Ta5N6 (space group P63/mcm); r²SCAN (remark: without LO-TO splitting); ω_max(Γ): 684 cm-1
Rb2(H3PO4)(SeO4) (space group Pc), electrons; r2SCAN + spin-orbit coupling; S at carrier concentration 1e+18 cm⁻³ and T = 600 K: -533 uV/K; S at carrier concentration 1e+19 cm⁻³ and T = 600 K: -337 uV/K; S at carrier concentration 1e+20 cm⁻³ and T = 600 K: -155 uV/K; S at carrier concentration 1e+21 cm⁻³ and T = 600 K: -36 uV/K
LiIrSn4 (space group I4/mcm); r2SCAN + spin-orbit coupling (remark: The undoped crystal's own electrons and holes change the coefficient by 10 μV/K or more up to 10²¹ per cm³ at 300 K, up to 10²¹ at 600 K and up to 10²¹ at 900 K, and the second set's often at heavier doping and lower temperature too. Those values, of which some even have their sign reversed, hang on the overlap, and on giving electrons and holes the same relaxation time. HSE06 gives these bands no gap); intrinsic Seebeck coefficient at 300 K with DOS scattering: -2 uV/K; intrinsic Seebeck coefficient at 600 K with DOS scattering: 16 uV/K; intrinsic Seebeck coefficient at 900 K with DOS scattering: 28 uV/K
Cu3VTe3S (space group R3m); r²SCAN; static k value: 10
Cu2HgSiSe3S (space group Cm), absolute temperature 300 K; r²SCAN; cubic anharmonicity of the forces at classical thermal amplitudes as a percentage of the harmonic term: 23; Γ_4ph as a percentage of Γ_total for heat-carrying phonons: 22; percentage contribution of tunneling to thermal conductivity: 8
La3InS6 (space group P21212); r²SCAN; rms displacement of La along the a axis at 298 K: 0.092 angstrom; La rms displacement from equilibrium along b, ⟨u_b²⟩^(1/2), at 298 K: 0.091 angstrom; square root of the c-axis mean-square displacement (MSD) of La at 298 K: 0.082 angstrom; rms displacement of In along the a axis at 298 K: 0.095 angstrom; In rms displacement from equilibrium along b, ⟨u_b²⟩^(1/2), at 298 K: 0.099 angstrom; square root of the c-axis mean-square displacement (MSD) of In at 298 K: 0.129 angstrom
AgRhGeS4 (space group Imma); r²SCAN; phonon free energy at 50 K: 43 meV per atom; phonon free energy at 100 K: 40 meV per atom; phonon free energy at 200 K: 26 meV per atom; phonon free energy at 298 K: 3 meV per atom; phonon free energy at 600 K: -110 meV per atom; phonon free energy at 1000 K: -318 meV per atom
KLiMn2Si4O12 (space group C2/m); r2SCAN+U and HSE06; strongest infrared line wavenumber: 961 cm-1; integrated IR intensity (strongest peak): 2518 km/mol; sum of infrared (IR) band intensities: 13181 km/mol; highest polar LO phonon frequency: 1124 cm-1
lithium peroxide (space group C2/m), holes; r2SCAN + spin-orbit coupling; (S²σ/τ)_max at T = 300 K: 13 ×10¹⁰ W/(m K² s); (S²σ/τ)_max at T = 600 K: 43 ×10¹⁰ W/(m K² s); (S²σ/τ)_max at T = 900 K: 64 ×10¹⁰ W/(m K² s)
monoclinic lanthanum oxyorthosilicate, holes; r2SCAN + spin-orbit coupling; S at carrier concentration 1e+18 cm⁻³ and T = 300 K: 602 uV/K; S at carrier concentration 1e+19 cm⁻³ and T = 300 K: 405 uV/K; S at carrier concentration 1e+20 cm⁻³ and T = 300 K: 215 uV/K; S at carrier concentration 1e+21 cm⁻³ and T = 300 K: 66 uV/K
InAlSeS2 (space group Cmc21); r2SCAN+rVV10 and r2SCAN; maximum TSM electromechanical coupling k²: 1.3 %; maximum effective transverse piezoelectric coefficient e_31,f: 0.22 C/m²; (e_31,f²/ε)_max: 0.63 GPa
ordered In2Se0.5S2.5 (space group Pmmn), electrons; r2SCAN + spin-orbit coupling (remark: The undoped crystal's own electrons and holes change the coefficient by 10 μV/K or more up to 10¹⁸ per cm³ at 900 K, and the second set's often at heavier doping and lower temperature too. Those values hang on the gap, and on giving electrons and holes the same relaxation time. r2SCAN usually makes a gap too narrow. HSE06 gives these bands a gap of 1.27 eV); S at carrier concentration 1e+18 cm⁻³ and T = 900 K: -377 uV/K; S at carrier concentration 1e+19 cm⁻³ and T = 900 K: -210 uV/K; S at carrier concentration 1e+20 cm⁻³ and T = 900 K: -78 uV/K
IrSe2F (space group R3m); r2SCAN+rVV10; mean onsite force constant of the iridium atoms: 332 N/m; mean onsite force constant of the selenium atoms: 242 N/m; mean onsite force constant of the fluorine atoms: 102 N/m
Bi2(SeO4)(TeO3)2 (space group C2/c); r²SCAN; Bi root mean square displacement (1D RMSD) at 298 K: 0.108 angstrom; Te root mean square displacement (1D RMSD) at 298 K: 0.102 angstrom; Se root mean square displacement (1D RMSD) at 298 K: 0.106 angstrom; O root mean square displacement (1D RMSD) at 298 K: 0.145 angstrom
BaSnSi3O9 (space group P-6c2), absolute temperature 300 K; r²SCAN; wavenumber below which vibrational modes carry 50% of the heat current: 52 cm-1; wavenumber below which vibrational modes carry 90% of the heat current: 262 cm-1
silver hexafluorotitanate (space group P42/mnm), electrons; r2SCAN + spin-orbit coupling (remark: The electrons are so heavy that they may hop rather than move in bands, which the calculation assumes); S at carrier concentration 1e+18 cm⁻³ and T = 900 K: -837 uV/K; S at carrier concentration 1e+19 cm⁻³ and T = 900 K: -639 uV/K; S at carrier concentration 1e+20 cm⁻³ and T = 900 K: -441 uV/K; S at carrier concentration 1e+21 cm⁻³ and T = 900 K: -243 uV/K
BaGeB2Se6 (space group P1); HSE; ion-clamped dielectric constant: 6.52; index of refraction (n): 2.55; linear birefringence: 0.158; below-bandgap Fresnel reflectance: 0.191; electronic dipole polarizability: 36.1 Å³ per formula unit
Gd5Lu3O12 (space group I212121); r2SCAN and HSE06; static k value: 14
V5Te4 (space group C2/m), absolute temperature 300 K; r²SCAN; wavenumber below which vibrational modes carry 50% of the heat current: 51 cm-1; wavenumber below which vibrational modes carry 90% of the heat current: 92 cm-1
Ti(PO4)F (space group C2/c), at 600 K; r²SCAN; lattice contribution to the thermal conductivity parallel to a: 5.0 W m-1 K-1; b-axis lattice thermal conductivity: 2.0 W m-1 K-1; lattice thermal conductivity along the c axis: 4.3 W m-1 K-1
BaIrIn4 (space group Pmma); r2SCAN + spin-orbit coupling (remark: The undoped crystal's own electrons and holes change the coefficient by 10 μV/K or more up to 10²⁰ per cm³ at 300 K, up to 10²¹ at 600 K and up to 10²¹ at 900 K, and the second set's often at heavier doping and lower temperature too. Those values hang on the overlap, and on giving electrons and holes the same relaxation time. HSE06 gives these bands no gap); intrinsic electrical conductivity in the c direction divided by the relaxation time at 300 K: 150 ×10¹⁸ per Ω m s; intrinsic electrical conductivity in the c direction divided by the relaxation time at 600 K: 140 ×10¹⁸ per Ω m s; intrinsic electrical conductivity in the c direction divided by the relaxation time at 900 K: 140 ×10¹⁸ per Ω m s
gallium niobate (space group Pnc2), absolute temperature 300 K; r²SCAN; lattice contribution to the thermal conductivity parallel to a: 6.0 W m-1 K-1; b-axis lattice thermal conductivity: 5.7 W m-1 K-1; lattice thermal conductivity along the c axis: 3.6 W m-1 K-1
Zn4Se3S (space group R3m); r²SCAN; α_V/3 at 100 K: 3.6 10⁻⁶/K; α_V/3 at 200 K: 6.8 10⁻⁶/K; α_V/3 at 300 K: 7.8 10⁻⁶/K; α_V/3 at 400 K: 8.1 10⁻⁶/K; α_V/3 at 500 K: 8.3 10⁻⁶/K; α_V/3 at 700 K: 8.4 10⁻⁶/K
Sc2O2(SeO3) (space group P21/c), absolute temperature 300 K; r²SCAN; cubic anharmonicity of the forces at classical thermal amplitudes as a percentage of the harmonic term: 16; Γ_4ph as a percentage of Γ_total for heat-carrying phonons: 16; percentage contribution of tunneling to thermal conductivity: 14
LaY3O6 (space group Ia-3), holes; HSE06 + spin-orbit coupling; S at carrier concentration 1e+18 cm⁻³ and T = 900 K: 824 uV/K; S at carrier concentration 1e+19 cm⁻³ and T = 900 K: 626 uV/K; S at carrier concentration 1e+20 cm⁻³ and T = 900 K: 428 uV/K; S at carrier concentration 1e+21 cm⁻³ and T = 900 K: 232 uV/K
K2Se2O7 (space group C2/c); r²SCAN; c_v at 298 K: 0.602 J g⁻¹ K⁻¹
MgZn2WO6 (space group R3); r²SCAN; mean onsite force constant of the magnesium atoms: 153 N/m; mean onsite force constant of the zinc atoms: 159 N/m; mean onsite force constant of the tungsten atoms: 624 N/m; mean onsite force constant of the oxygen atoms: 228 N/m
BaAgSF (space group P4/nmm), electrons; HSE06 + spin-orbit coupling; S at carrier concentration 1e+18 cm⁻³ and T = 300 K: -377 uV/K; S at carrier concentration 1e+19 cm⁻³ and T = 300 K: -189 uV/K; S at carrier concentration 1e+20 cm⁻³ and T = 300 K: -58 uV/K
barium disulfide (space group C2/c), electrons; r2SCAN + spin-orbit coupling; S at carrier concentration 1e+18 cm⁻³ and T = 900 K: -769 uV/K; S at carrier concentration 1e+19 cm⁻³ and T = 900 K: -570 uV/K; S at carrier concentration 1e+20 cm⁻³ and T = 900 K: -372 uV/K; S at carrier concentration 1e+21 cm⁻³ and T = 900 K: -169 uV/K
BaCaGaF7 (space group P2/c); r²SCAN; static k value: 9
B1 yttrium bismuthide, holes; r2SCAN + spin-orbit coupling (remark: The undoped crystal's own electrons and holes change the coefficient by 10 μV/K or more up to 10²¹ per cm³ at 300 K, up to 10²¹ at 600 K and up to 10²¹ at 900 K, and the second set's often at heavier doping and lower temperature too. Those values, of which some even have their sign reversed, hang on the overlap, and on giving electrons and holes the same relaxation time. r2SCAN can close a real gap. HSE06 gives these bands no gap); S at carrier concentration 1e+18 cm⁻³ and T = 300 K: -7 uV/K; S at carrier concentration 1e+19 cm⁻³ and T = 300 K: -7 uV/K; S at carrier concentration 1e+20 cm⁻³ and T = 300 K: -6 uV/K; S at carrier concentration 1e+21 cm⁻³ and T = 300 K: -1 uV/K
CaSnIrO6 (space group P-31c), absolute temperature 300 K; r²SCAN; wavenumber below which vibrational modes carry 50% of the heat current: 67 cm-1; wavenumber below which vibrational modes carry 90% of the heat current: 140 cm-1